Relaxed structures from a DFT study of the reaction NH2* + H2O → OH* + NH3 (surface group's replacement) on amorphous Si2N2O with 1.7 NH2, 3.4 OH and 3.4 NH per nm²

They can include metastable forms, forms that only their symmetry keeps from distorting, and reference structures, such as a clean host or a free molecule. Many lattices were held, and may come from another functional. Learned potentials proposed many of the starting structures, and made any amorphous part.

A slab (26 H, 38 N, 19 O and 35 Si atoms), relaxed in r2SCAN+rVV10 with the first 43 atoms held:
118
Lattice="10.922 0 0 0.0679 10.7905 0 0 0 25" pbc="T T F"
H 0.708 9.594 6
H 10.115 7.177 6.79
N 0.896 10.101 6.853
H 7.609 5.787 6.981
H 4.85 7.588 7.139
H 3.106 3.447 7.18
H 0.412 4.178 7.151
H 6.426 8.573 7.28
H 3.903 5.499 7.486
H 7.761 3.693 7.649
O 9.733 1.228 7.785
H 4.053 0.94 7.923
N 7.094 8.241 7.956
Si 10.594 10.637 7.956
N 2.712 3.195 8.079
Si 4.576 6.609 8.206
Si 7.427 6.565 8.23
Si 10.137 7.73 8.165
N 9.49 9.339 8.226
N 7.232 0.273 8.261
Si 1.631 9.395 8.302
H 3.095 9.39 8.338
N 7.762 3.069 8.437
Si 1.142 3.917 8.402
H 6.286 0.528 8.525
Si 8.35 1.501 8.583
N 0.922 7.84 8.628
Si 3.59 1.934 8.909
Si 7.85 9.495 8.861
N 6.018 6.035 9.082
N 8.939 6.819 9.06
N 0.775 10.541 9.269
N 3.588 7.161 9.469
O 0.424 2.97 9.571
N 1.164 5.246 9.554
Si 1.85 6.815 9.665
O 4.874 2.335 9.835
O 2.588 1.441 10.069
Si 8.107 3.356 10.133
N 8.503 1.684 10.305
N 9.365 4.446 10.44
Si 9.002 6.091 10.548
Si 0.161 4.258 10.594
Si 1.455 0.441 10.61
N 7.656 9.659 10.611
Si 6.161 5.465 10.728
N 6.688 3.829 10.954
Si 3.832 7.174 11.188
Si 7.774 0.538 11.258
Si 5.569 2.568 11.285
O 10.333 6.603 11.297
N 2.102 7.253 11.347
O 2.447 10.034 11.273
N 7.522 6.306 11.391
O 4.794 5.887 11.497
N 0.424 1.039 11.883
N 6.271 1.114 11.964
O 4.393 8.368 12.143
Si 1.8 8.777 12.066
N 0.129 9.101 12.068
O 4.595 3.367 12.288
N 0.405 4.017 12.326
Si 7.963 9.212 12.318
N 8.802 10.727 12.539
Si 10.419 7.638 12.558
Si 10.471 10.608 12.689
Si 0.813 2.412 12.874
Si 7.991 6.413 13.035
N 8.818 7.912 12.977
N 2.441 2.232 13.304
Si 5.918 0.19 13.439
N 6.632 9.348 13.408
Si 3.662 3.378 13.579
Si 10.741 5.068 13.719
N 0.356 6.738 13.71
N 2.307 8.672 13.716
Si 3.98 8.98 13.657
N 4.309 10.689 13.737
N 8.97 5.156 13.782
O 3.173 4.827 14.086
O 10.89 2.14 14.272
N 6.845 6.459 14.284
O 10.748 10.454 14.304
Si 3.231 1.126 14.388
O 6.598 1.023 14.695
Si 6.444 8.115 14.692
Si 1.374 7.671 14.781
N 4.353 2.429 14.858
O 6.756 3.756 15.008
Si 7.702 5.089 15.006
N 4.776 8.228 14.956
N 0.618 4.562 15.15
Si 0.316 0.87 15.256
Si 5.981 2.367 15.384
H 4.249 7.475 15.398
N 2.021 0.666 15.489
Si 2.253 5.011 15.457
H 0.336 3.684 15.556
H 10.802 9.104 15.552
N 2.361 6.676 15.779
O 0.508 8.463 15.916
O 7.4 8.487 15.971
H 7.672 9.407 16.037
H 2.299 10.763 16.199
H 3.312 3.344 16.41
N 8.332 5.285 16.584
O 10.509 0.874 16.665
O 2.845 4.146 16.7
H 8.993 6.051 16.674
H 2.204 6.911 16.755
H 9.908 1.601 17.013
N 6.18 2.142 17.083
H 8.985 3.583 17.242
H 7.658 5.359 17.338
H 5.953 1.215 17.425
H 8.019 2.411 17.473
O 8.954 2.679 17.616
H 5.733 2.821 17.689

A slab (26 H, 38 N, 19 O and 35 Si atoms), relaxed in r2SCAN+rVV10 with the first 43 atoms held:
118
Lattice="10.922 0 0 0.0679 10.7905 0 0 0 25" pbc="T T F"
H 0.708 9.594 6
H 10.115 7.177 6.79
N 0.896 10.101 6.853
H 7.609 5.787 6.981
H 4.85 7.588 7.139
H 3.106 3.447 7.18
H 0.412 4.178 7.151
H 6.426 8.573 7.28
H 3.903 5.499 7.486
H 7.761 3.693 7.649
O 9.733 1.228 7.785
H 4.053 0.94 7.923
N 7.094 8.241 7.956
Si 10.594 10.637 7.956
N 2.712 3.195 8.079
Si 4.576 6.609 8.206
Si 7.427 6.565 8.23
Si 10.137 7.73 8.165
N 9.49 9.339 8.226
N 7.232 0.273 8.261
Si 1.631 9.395 8.302
H 3.095 9.39 8.338
N 7.762 3.069 8.437
Si 1.142 3.917 8.402
H 6.286 0.528 8.525
Si 8.35 1.501 8.583
N 0.922 7.84 8.628
Si 3.59 1.934 8.909
Si 7.85 9.495 8.861
N 6.018 6.035 9.082
N 8.939 6.819 9.06
N 0.775 10.541 9.269
N 3.588 7.161 9.469
O 0.424 2.97 9.571
N 1.164 5.246 9.554
Si 1.85 6.815 9.665
O 4.874 2.335 9.835
O 2.588 1.441 10.069
Si 8.107 3.356 10.133
N 8.503 1.684 10.305
N 9.365 4.446 10.44
Si 9.002 6.091 10.548
Si 0.161 4.258 10.594
Si 1.459 0.437 10.604
N 7.656 9.651 10.61
Si 6.169 5.471 10.737
N 6.687 3.828 10.952
Si 3.836 7.176 11.186
Si 7.769 0.53 11.25
Si 5.57 2.567 11.286
O 10.342 6.613 11.28
N 2.105 7.259 11.347
O 2.451 10.035 11.271
N 7.531 6.298 11.412
O 4.794 5.888 11.498
N 0.427 1.035 11.875
N 6.264 1.103 11.951
O 4.397 8.377 12.136
Si 1.805 8.781 12.068
N 0.136 9.11 12.098
O 4.614 3.355 12.317
N 0.453 4.026 12.304
Si 7.964 9.199 12.319
N 8.797 10.724 12.534
Si 10.418 7.635 12.55
Si 10.463 10.618 12.691
Si 0.842 2.419 12.831
N 8.823 7.901 12.978
Si 7.989 6.384 13.083
N 2.454 2.22 13.295
Si 5.922 0.197 13.439
N 6.639 9.354 13.418
Si 3.666 3.375 13.597
N 9.023 5.132 13.746
Si 10.776 5.062 13.688
N 0.38 6.734 13.686
N 2.317 8.684 13.717
Si 3.993 8.977 13.655
N 4.313 10.687 13.76
O 3.158 4.82 14.098
O 10.898 2.188 14.211
O 10.695 10.508 14.335
Si 3.222 1.121 14.4
N 6.912 6.446 14.356
O 6.593 1.085 14.664
Si 6.446 8.073 14.672
Si 1.382 7.669 14.759
N 4.313 2.424 14.904
O 6.555 3.904 14.906
N 4.778 8.198 14.942
Si 7.927 4.858 15.095
Si 0.304 0.954 15.217
N 0.611 4.587 15.156
Si 5.968 2.439 15.341
H 4.255 7.421 15.344
H 10.852 9.165 15.42
N 1.984 0.672 15.493
Si 2.248 5.014 15.47
H 0.25 3.765 15.614
N 2.353 6.684 15.778
O 0.473 8.482 15.854
O 8.758 3.669 16.025
O 7.346 8.561 15.991
H 7.656 9.471 15.956
H 2.234 10.707 16.147
H 3.318 3.368 16.43
H 9.557 6.038 16.387
H 8.237 7.063 16.393
H 9.798 1.92 16.531
H 8.107 3.119 16.503
N 8.536 6.078 16.478
O 10.434 1.19 16.609
O 2.835 4.161 16.724
H 2.248 6.944 16.753
N 6.366 2.275 17.012
H 6.343 1.343 17.402
H 8.336 5.732 17.413
H 5.941 2.922 17.665

A slab (26 H, 38 N, 19 O and 35 Si atoms), relaxed in r2SCAN+rVV10 with the first 43 atoms held:
118
Lattice="10.922 0 0 0.0679 10.7905 0 0 0 25" pbc="T T F"
H 0.708 9.594 6
H 10.115 7.177 6.79
N 0.896 10.101 6.853
H 7.609 5.787 6.981
H 4.85 7.588 7.139
H 3.106 3.447 7.18
H 0.412 4.178 7.151
H 6.426 8.573 7.28
H 3.903 5.499 7.486
H 7.761 3.693 7.649
O 9.733 1.228 7.785
H 4.053 0.94 7.923
N 7.094 8.241 7.956
Si 10.594 10.637 7.956
N 2.712 3.195 8.079
Si 4.576 6.609 8.206
Si 7.427 6.565 8.23
Si 10.137 7.73 8.165
N 9.49 9.339 8.226
N 7.232 0.273 8.261
Si 1.631 9.395 8.302
H 3.095 9.39 8.338
N 7.762 3.069 8.437
Si 1.142 3.917 8.402
H 6.286 0.528 8.525
Si 8.35 1.501 8.583
N 0.922 7.84 8.628
Si 3.59 1.934 8.909
Si 7.85 9.495 8.861
N 6.018 6.035 9.082
N 8.939 6.819 9.06
N 0.775 10.541 9.269
N 3.588 7.161 9.469
O 0.424 2.97 9.571
N 1.164 5.246 9.554
Si 1.85 6.815 9.665
O 4.874 2.335 9.835
O 2.588 1.441 10.069
Si 8.107 3.356 10.133
N 8.503 1.684 10.305
N 9.365 4.446 10.44
Si 9.002 6.091 10.548
Si 0.161 4.258 10.594
Si 1.454 0.443 10.606
N 7.654 9.657 10.609
Si 6.169 5.47 10.737
N 6.689 3.83 10.954
Si 3.835 7.17 11.18
Si 7.768 0.536 11.254
Si 5.569 2.569 11.284
O 10.334 6.608 11.301
N 2.102 7.251 11.344
O 2.449 10.037 11.263
N 7.529 6.307 11.416
O 4.795 5.885 11.5
N 0.418 1.04 11.878
N 6.27 1.113 11.971
O 4.411 8.379 12.102
Si 1.806 8.778 12.053
N 0.137 9.108 12.078
O 4.57 3.361 12.264
N 0.42 4.031 12.32
Si 7.961 9.201 12.314
N 8.792 10.724 12.536
Si 10.431 7.639 12.566
Si 10.46 10.611 12.678
Si 0.812 2.425 12.852
N 8.833 7.921 12.985
Si 8.025 6.417 13.069
N 2.432 2.221 13.294
Si 5.918 0.164 13.432
N 6.626 9.323 13.398
Si 3.655 3.369 13.563
Si 4.002 8.962 13.623
Si 10.751 5.078 13.736
N 0.374 6.75 13.723
N 2.334 8.663 13.685
N 4.308 10.672 13.725
N 8.994 5.134 13.77
O 3.182 4.818 14.082
O 10.881 2.156 14.247
O 10.696 10.481 14.315
Si 3.228 1.11 14.367
N 6.923 6.458 14.369
O 6.7 3.696 14.564
O 6.59 0.968 14.72
Si 6.448 8.104 14.716
N 4.343 2.404 14.836
Si 1.422 7.674 14.77
Si 7.689 4.968 14.945
N 4.772 8.178 14.911
N 0.648 4.543 15.142
Si 0.332 0.896 15.213
Si 5.997 2.396 15.251
H 4.234 7.436 15.356
N 2.013 0.658 15.479
Si 2.27 4.997 15.457
H 10.939 9.177 15.486
H 0.303 3.73 15.626
N 2.379 6.663 15.775
O 0.694 8.614 15.893
O 7.303 8.628 16.01
H 7.375 9.588 16.036
H 2.255 10.657 16.094
H 3.315 3.319 16.404
O 8.033 4.719 16.507
O 10.54 1.015 16.663
H 9.581 1.087 16.667
O 2.875 4.135 16.698
H 7.626 3.888 16.835
N 9.558 6.846 16.801
H 2.261 6.915 16.751
N 6.343 2.463 16.945
H 10.156 7.637 17.008
H 9.967 6.019 17.22
H 8.661 6.995 17.245
H 6.433 1.575 17.422
H 5.737 3.059 17.501

A slab (26 H, 38 N, 19 O and 35 Si atoms), relaxed in r2SCAN+rVV10 with the first 43 atoms held:
118
Lattice="10.922 0 0 0.0679 10.7905 0 0 0 25" pbc="T T F"
H 0.708 9.594 6
H 10.115 7.177 6.79
N 0.896 10.101 6.853
H 7.609 5.787 6.981
H 4.85 7.588 7.139
H 3.106 3.447 7.18
H 0.412 4.178 7.151
H 6.426 8.573 7.28
H 3.903 5.499 7.486
H 7.761 3.693 7.649
O 9.733 1.228 7.785
H 4.053 0.94 7.923
N 7.094 8.241 7.956
Si 10.594 10.637 7.956
N 2.712 3.195 8.079
Si 4.576 6.609 8.206
Si 7.427 6.565 8.23
Si 10.137 7.73 8.165
N 9.49 9.339 8.226
N 7.232 0.273 8.261
Si 1.631 9.395 8.302
H 3.095 9.39 8.338
N 7.762 3.069 8.437
Si 1.142 3.917 8.402
H 6.286 0.528 8.525
Si 8.35 1.501 8.583
N 0.922 7.84 8.628
Si 3.59 1.934 8.909
Si 7.85 9.495 8.861
N 6.018 6.035 9.082
N 8.939 6.819 9.06
N 0.775 10.541 9.269
N 3.588 7.161 9.469
O 0.424 2.97 9.571
N 1.164 5.246 9.554
Si 1.85 6.815 9.665
O 4.874 2.335 9.835
O 2.588 1.441 10.069
Si 8.107 3.356 10.133
N 8.503 1.684 10.305
N 9.365 4.446 10.44
Si 9.002 6.091 10.548
Si 0.161 4.258 10.594
Si 1.455 0.441 10.61
N 7.659 9.657 10.616
Si 6.162 5.466 10.728
N 6.689 3.829 10.953
Si 3.832 7.173 11.188
Si 7.772 0.535 11.255
Si 5.57 2.568 11.284
O 10.334 6.612 11.292
N 2.102 7.257 11.347
O 2.446 10.033 11.272
N 7.522 6.31 11.386
O 4.792 5.885 11.495
N 0.426 1.038 11.889
N 6.265 1.105 11.955
O 4.398 8.365 12.145
Si 1.799 8.779 12.069
N 0.129 9.109 12.083
O 4.601 3.369 12.291
N 0.412 4.02 12.323
Si 7.961 9.21 12.328
N 8.794 10.732 12.547
Si 10.418 7.64 12.559
Si 10.465 10.614 12.695
Si 0.821 2.418 12.869
Si 7.996 6.41 13.03
N 8.818 7.912 12.978
N 2.449 2.234 13.298
Si 5.907 0.171 13.421
N 6.639 9.338 13.434
Si 3.664 3.385 13.578
Si 10.738 5.077 13.717
N 0.362 6.743 13.706
N 2.307 8.674 13.717
Si 3.98 8.971 13.658
N 4.303 10.683 13.721
N 8.979 5.158 13.758
O 3.174 4.83 14.091
O 10.915 2.142 14.276
N 6.84 6.44 14.27
O 10.71 10.474 14.325
Si 3.243 1.128 14.374
O 6.575 1.019 14.676
Si 6.441 8.085 14.722
O 6.852 3.681 14.814
Si 1.372 7.672 14.781
N 4.359 2.429 14.855
Si 7.692 5.075 14.983
N 4.771 8.229 14.963
N 0.611 4.565 15.148
Si 0.35 0.871 15.253
Si 5.997 2.407 15.337
H 4.237 7.495 15.428
N 2.043 0.661 15.483
H 0.345 3.671 15.532
Si 2.244 5.013 15.459
H 10.784 9.091 15.537
H 7.863 0.274 15.772
N 2.354 6.678 15.782
O 0.517 8.483 15.909
O 7.382 8.327 16.026
H 2.314 10.724 16.16
H 3.371 3.386 16.405
H 7.527 9.211 16.413
N 8.059 5.298 16.624
O 8.081 0.1 16.709
O 10.592 0.964 16.698
O 2.825 4.135 16.695
H 9.663 0.637 16.788
H 2.188 6.906 16.759
H 8.217 6.269 16.877
N 6.245 2.313 17.041
H 7.524 0.789 17.136
H 8.763 4.711 17.053
H 6.559 3.183 17.46
H 5.49 1.937 17.601

A slab (26 H, 38 N, 19 O and 35 Si atoms), relaxed in r2SCAN+rVV10 with the first 43 atoms held:
118
Lattice="10.922 0 0 0.0679 10.7905 0 0 0 25" pbc="T T F"
H 0.708 9.594 6
H 10.115 7.177 6.79
N 0.896 10.101 6.853
H 7.609 5.787 6.981
H 4.85 7.588 7.139
H 3.106 3.447 7.18
H 0.412 4.178 7.151
H 6.426 8.573 7.28
H 3.903 5.499 7.486
H 7.761 3.693 7.649
O 9.733 1.228 7.785
H 4.053 0.94 7.923
N 7.094 8.241 7.956
Si 10.594 10.637 7.956
N 2.712 3.195 8.079
Si 4.576 6.609 8.206
Si 7.427 6.565 8.23
Si 10.137 7.73 8.165
N 9.49 9.339 8.226
N 7.232 0.273 8.261
Si 1.631 9.395 8.302
H 3.095 9.39 8.338
N 7.762 3.069 8.437
Si 1.142 3.917 8.402
H 6.286 0.528 8.525
Si 8.35 1.501 8.583
N 0.922 7.84 8.628
Si 3.59 1.934 8.909
Si 7.85 9.495 8.861
N 6.018 6.035 9.082
N 8.939 6.819 9.06
N 0.775 10.541 9.269
N 3.588 7.161 9.469
O 0.424 2.97 9.571
N 1.164 5.246 9.554
Si 1.85 6.815 9.665
O 4.874 2.335 9.835
O 2.588 1.441 10.069
Si 8.107 3.356 10.133
N 8.503 1.684 10.305
N 9.365 4.446 10.44
Si 9.002 6.091 10.548
Si 0.161 4.258 10.594
Si 1.454 0.442 10.61
N 7.656 9.655 10.615
Si 6.16 5.465 10.726
N 6.688 3.828 10.954
Si 3.833 7.179 11.189
Si 7.771 0.535 11.255
Si 5.569 2.565 11.287
O 10.333 6.61 11.292
N 2.102 7.258 11.347
O 2.445 10.035 11.272
N 7.521 6.306 11.384
O 4.794 5.891 11.497
N 0.426 1.04 11.887
N 6.268 1.107 11.96
O 4.395 8.374 12.143
Si 1.798 8.781 12.068
N 0.127 9.108 12.083
O 4.609 3.373 12.299
N 0.414 4.019 12.323
Si 7.962 9.213 12.33
N 8.798 10.731 12.541
Si 10.417 7.64 12.558
Si 10.466 10.617 12.697
Si 0.825 2.414 12.871
Si 7.991 6.406 13.025
N 8.815 7.908 12.979
N 2.453 2.235 13.299
Si 5.923 0.192 13.448
N 6.639 9.345 13.434
Si 3.668 3.385 13.585
Si 10.748 5.07 13.709
N 0.361 6.737 13.7
N 2.307 8.679 13.717
Si 3.98 8.985 13.658
N 4.312 10.693 13.743
N 8.978 5.153 13.763
O 3.163 4.831 14.09
O 10.908 2.152 14.271
N 6.846 6.439 14.273
O 10.725 10.479 14.321
Si 3.24 1.136 14.392
O 6.592 1.052 14.681
Si 6.436 8.093 14.697
Si 1.369 7.674 14.774
N 4.357 2.441 14.868
Si 7.734 5.094 15.01
N 4.772 8.225 14.954
O 6.796 3.76 15.072
N 0.601 4.576 15.161
Si 0.325 0.887 15.266
Si 5.985 2.381 15.404
H 4.237 7.483 15.407
N 2.028 0.686 15.494
H 0.333 3.68 15.541
Si 2.243 5.017 15.461
H 10.812 9.133 15.494
N 2.349 6.683 15.78
O 0.48 8.471 15.887
O 7.359 8.473 16.006
H 2.3 10.787 16.21
H 3.35 3.38 16.418
H 7.788 7.704 16.416
N 8.362 5.476 16.55
H 9.358 5.662 16.583
O 10.565 0.976 16.697
O 2.833 4.153 16.702
H 2.203 6.922 16.756
H 7.961 10.094 16.755
H 9.65 0.603 16.889
N 6.165 2.129 17.095
H 7.592 0.772 17.182
O 8.234 0.044 17.289
H 8.084 4.955 17.369
H 5.534 1.468 17.532
H 6.236 2.943 17.69

A slab (26 H, 38 N, 19 O and 35 Si atoms), relaxed in r2SCAN+rVV10 with the first 43 atoms held:
118
Lattice="10.922 0 0 0.0679 10.7905 0 0 0 25" pbc="T T F"
H 0.708 9.594 6
H 10.115 7.177 6.79
N 0.896 10.101 6.853
H 7.608 5.787 6.981
H 4.85 7.588 7.139
H 3.106 3.447 7.18
H 0.412 4.178 7.15
H 6.426 8.573 7.28
H 3.903 5.499 7.486
H 7.761 3.693 7.649
O 9.733 1.228 7.785
H 4.053 0.94 7.923
N 7.094 8.241 7.956
Si 10.594 10.637 7.956
N 2.712 3.195 8.079
Si 4.576 6.609 8.206
Si 7.427 6.565 8.23
Si 10.137 7.73 8.165
N 9.49 9.339 8.226
N 7.232 0.273 8.261
Si 1.631 9.395 8.302
H 3.095 9.39 8.338
N 7.762 3.068 8.436
Si 1.142 3.917 8.402
H 6.286 0.528 8.525
Si 8.35 1.5 8.583
N 0.922 7.84 8.628
Si 3.59 1.934 8.909
Si 7.85 9.495 8.861
N 6.018 6.035 9.082
N 8.939 6.819 9.06
N 0.775 10.541 9.269
N 3.588 7.161 9.469
O 0.424 2.97 9.571
N 1.164 5.246 9.554
Si 1.85 6.815 9.665
O 4.874 2.335 9.835
O 2.588 1.441 10.069
Si 8.107 3.356 10.133
N 8.503 1.684 10.304
N 9.365 4.446 10.44
Si 9.002 6.091 10.548
Si 0.161 4.258 10.594
Si 1.455 0.442 10.61
N 7.656 9.659 10.611
Si 6.162 5.466 10.728
N 6.688 3.83 10.954
Si 3.832 7.175 11.189
Si 7.773 0.538 11.258
Si 5.569 2.568 11.286
O 10.334 6.603 11.296
N 2.101 7.253 11.347
O 2.447 10.034 11.272
N 7.523 6.306 11.391
O 4.795 5.888 11.497
N 0.425 1.04 11.884
N 6.272 1.115 11.965
O 4.393 8.369 12.143
Si 1.799 8.777 12.066
N 0.129 9.103 12.068
O 4.599 3.368 12.292
N 0.406 4.017 12.326
Si 7.963 9.213 12.319
N 8.802 10.728 12.539
Si 10.419 7.639 12.557
Si 10.471 10.609 12.689
Si 0.815 2.413 12.875
Si 7.992 6.413 13.035
N 8.818 7.912 12.976
N 2.442 2.233 13.306
Si 5.919 0.189 13.44
N 6.633 9.348 13.409
Si 3.664 3.379 13.582
Si 10.742 5.069 13.718
N 0.356 6.739 13.708
N 2.306 8.673 13.715
Si 3.979 8.98 13.657
N 4.309 10.69 13.736
N 8.971 5.155 13.781
O 3.174 4.829 14.086
O 10.893 2.141 14.274
N 6.846 6.457 14.285
O 10.747 10.455 14.304
Si 3.233 1.127 14.39
O 6.597 1.022 14.698
Si 6.444 8.114 14.693
Si 1.373 7.672 14.78
N 4.355 2.429 14.861
O 6.759 3.755 15.011
Si 7.705 5.088 15.006
N 4.776 8.229 14.956
N 0.617 4.564 15.151
Si 0.318 0.869 15.258
Si 5.983 2.367 15.387
H 4.247 7.477 15.399
N 2.023 0.666 15.489
H 0.339 3.681 15.55
Si 2.253 5.013 15.457
H 10.802 9.106 15.55
N 2.359 6.678 15.779
O 0.506 8.464 15.914
O 7.399 8.481 15.973
H 7.654 9.406 16.057
H 2.301 10.772 16.208
H 3.316 3.347 16.406
N 8.34 5.289 16.583
O 10.512 0.869 16.668
O 2.847 4.148 16.698
H 9.007 6.051 16.661
H 2.201 6.912 16.755
H 9.914 1.6 17.016
N 6.185 2.145 17.086
H 8.986 3.585 17.247
H 7.668 5.382 17.336
H 5.948 1.225 17.437
H 8.025 2.406 17.47
O 8.959 2.678 17.615
H 5.755 2.835 17.691

A slab (23 H, 37 N, 19 O and 35 Si atoms), relaxed in r2SCAN+rVV10 with the first 43 atoms held:
114
Lattice="10.922 0 0 0.0679 10.7905 0 0 0 25" pbc="T T F"
H 0.708 9.594 6
H 10.115 7.177 6.79
N 0.896 10.101 6.853
H 7.609 5.787 6.981
H 4.85 7.588 7.139
H 3.106 3.447 7.18
H 0.412 4.178 7.151
H 6.426 8.573 7.28
H 3.903 5.499 7.486
H 7.761 3.693 7.649
O 9.733 1.228 7.785
H 4.053 0.94 7.923
N 7.094 8.241 7.956
Si 10.594 10.637 7.956
N 2.712 3.195 8.079
Si 4.576 6.609 8.206
Si 7.427 6.565 8.23
Si 10.137 7.73 8.165
N 9.49 9.339 8.226
N 7.232 0.273 8.261
Si 1.631 9.395 8.302
H 3.095 9.39 8.338
N 7.762 3.069 8.437
Si 1.142 3.917 8.402
H 6.286 0.528 8.525
Si 8.35 1.501 8.583
N 0.922 7.84 8.628
Si 3.59 1.934 8.909
Si 7.85 9.495 8.861
N 6.018 6.035 9.082
N 8.939 6.819 9.06
N 0.775 10.541 9.269
N 3.588 7.161 9.469
O 0.424 2.97 9.571
N 1.164 5.246 9.554
Si 1.85 6.815 9.665
O 4.874 2.335 9.835
O 2.588 1.441 10.069
Si 8.107 3.356 10.133
N 8.503 1.684 10.305
N 9.365 4.446 10.44
Si 9.002 6.091 10.548
Si 0.161 4.258 10.594
Si 1.457 0.44 10.609
N 7.654 9.659 10.611
Si 6.162 5.464 10.728
N 6.687 3.827 10.955
Si 3.831 7.17 11.188
Si 7.767 0.538 11.256
Si 5.566 2.566 11.291
O 10.334 6.609 11.293
N 2.1 7.254 11.347
O 2.449 10.031 11.268
N 7.523 6.308 11.388
O 4.793 5.884 11.496
N 0.434 1.041 11.889
N 6.265 1.108 11.968
O 4.389 8.365 12.144
Si 1.802 8.778 12.066
N 0.132 9.109 12.076
O 4.597 3.359 12.302
N 0.417 4.022 12.322
Si 7.959 9.211 12.318
N 8.796 10.729 12.538
Si 10.422 7.641 12.556
Si 10.465 10.615 12.685
Si 0.831 2.422 12.869
Si 8.005 6.418 13.028
N 8.823 7.917 12.976
N 2.449 2.234 13.334
Si 5.908 0.173 13.442
N 6.625 9.33 13.405
Si 3.686 3.367 13.611
Si 10.747 5.072 13.72
N 0.361 6.741 13.705
N 2.303 8.674 13.717
Si 3.975 8.973 13.658
N 4.296 10.679 13.739
N 8.981 5.162 13.771
O 3.2 4.819 14.116
O 10.893 2.151 14.259
N 6.847 6.445 14.266
O 10.714 10.473 14.315
Si 3.24 1.122 14.411
O 6.581 0.971 14.714
Si 6.434 8.088 14.685
O 6.8 3.688 14.8
Si 1.373 7.668 14.78
N 4.375 2.404 14.883
Si 7.672 5.048 14.951
N 4.77 8.219 14.956
N 0.627 4.564 15.145
Si 0.329 0.886 15.23
Si 6.03 2.365 15.373
H 4.239 7.475 15.41
N 2.012 0.659 15.509
Si 2.258 5.008 15.471
H 10.794 9.1 15.514
H 0.319 3.713 15.591
N 2.357 6.679 15.782
O 0.509 8.483 15.903
O 7.394 8.413 15.977
H 7.425 9.338 16.243
H 2.269 10.702 16.17
H 3.394 3.408 16.476
O 8.058 5.162 16.523
O 10.515 1 16.666
H 9.561 1.133 16.667
O 2.82 4.15 16.728
H 8.44 6.005 16.796
H 2.205 6.912 16.759
N 6.363 2.334 17.035
H 6.643 3.188 17.495
H 5.914 1.696 17.673

A slab (23 H, 37 N, 19 O and 35 Si atoms), relaxed in r2SCAN+rVV10 with the first 43 atoms held:
114
Lattice="10.922 0 0 0.0679 10.7905 0 0 0 25" pbc="T T F"
H 0.708 9.594 6
H 10.115 7.177 6.79
N 0.896 10.101 6.853
H 7.609 5.787 6.981
H 4.85 7.588 7.139
H 3.106 3.447 7.18
H 0.412 4.178 7.151
H 6.426 8.573 7.28
H 3.903 5.499 7.486
H 7.761 3.693 7.649
O 9.733 1.228 7.785
H 4.053 0.94 7.923
N 7.094 8.241 7.956
Si 10.594 10.637 7.956
N 2.712 3.195 8.079
Si 4.576 6.609 8.206
Si 7.427 6.565 8.23
Si 10.137 7.73 8.165
N 9.49 9.339 8.226
N 7.232 0.273 8.261
Si 1.631 9.395 8.302
H 3.095 9.39 8.338
N 7.762 3.069 8.437
Si 1.142 3.917 8.402
H 6.286 0.528 8.525
Si 8.35 1.501 8.583
N 0.922 7.84 8.628
Si 3.59 1.934 8.909
Si 7.85 9.495 8.861
N 6.018 6.035 9.082
N 8.939 6.819 9.06
N 0.775 10.541 9.269
N 3.588 7.161 9.469
O 0.424 2.97 9.571
N 1.164 5.246 9.554
Si 1.85 6.815 9.665
O 4.874 2.335 9.835
O 2.588 1.441 10.069
Si 8.107 3.356 10.133
N 8.503 1.684 10.305
N 9.365 4.446 10.44
Si 9.002 6.091 10.548
Si 0.161 4.258 10.594
Si 1.459 0.439 10.607
N 7.654 9.656 10.612
Si 6.161 5.465 10.728
N 6.687 3.828 10.955
Si 3.833 7.175 11.189
Si 7.764 0.536 11.252
Si 5.566 2.565 11.291
O 10.337 6.607 11.289
N 2.102 7.255 11.347
O 2.453 10.033 11.269
N 7.521 6.311 11.388
O 4.795 5.888 11.499
N 0.435 1.041 11.885
N 6.262 1.103 11.957
O 4.389 8.372 12.142
Si 1.807 8.78 12.067
N 0.136 9.109 12.071
O 4.603 3.361 12.309
N 0.425 4.016 12.321
Si 7.958 9.214 12.326
Si 10.425 7.642 12.548
N 8.799 10.731 12.533
Si 10.466 10.615 12.678
Si 0.84 2.414 12.867
Si 8.001 6.421 13.028
N 8.827 7.917 12.973
N 2.456 2.227 13.334
Si 5.92 0.184 13.449
N 6.633 9.338 13.422
Si 3.686 3.368 13.615
N 8.983 5.147 13.736
Si 10.748 5.072 13.698
N 0.362 6.738 13.696
N 2.307 8.676 13.719
Si 3.983 8.976 13.661
N 4.308 10.684 13.756
O 3.169 4.813 14.114
O 10.909 2.149 14.265
N 6.884 6.461 14.304
O 10.725 10.472 14.305
Si 3.25 1.127 14.426
O 6.605 1.03 14.675
Si 6.446 8.111 14.719
Si 1.37 7.669 14.774
N 4.373 2.42 14.896
O 6.752 3.761 14.9
Si 7.721 5.058 14.962
N 4.774 8.211 14.951
Si 0.334 0.876 15.234
N 0.581 4.578 15.163
Si 6.03 2.375 15.395
H 4.249 7.467 15.407
N 2.016 0.67 15.522
H 0.342 3.655 15.497
Si 2.232 5.006 15.471
H 10.796 9.116 15.484
N 2.337 6.674 15.784
O 0.48 8.474 15.884
O 7.324 8.554 16.026
H 2.283 10.747 16.217
H 7.884 7.875 16.413
H 3.369 3.397 16.463
O 8.285 5.238 16.481
H 9.243 5.334 16.552
H 9.543 0.921 16.658
O 10.505 0.967 16.661
O 2.787 4.132 16.719
H 2.201 6.917 16.76
N 6.363 2.233 17.046
H 6.153 1.394 17.564
H 6.449 3.04 17.643
